DFT results

HSE06 (relaxed in HSE06) + transition-state theory with r²SCAN prefactors gives interstitial H in amorphous InGaZnO4 of low density (5.53 g/cm³) (168-atom sample no. 1) (remark: a learned potential made the glass; the activation energy is too high, to judge by measurements; the highest saddle's energy is only estimated) an activation energy for defect diffusion (charge +1, 100–400 °C) of 1.15 eV and a log10 of the diffusion pre-exponential factor D$_0$ in cm²/s, charge state +1, 100 to 400 °C of -1.0.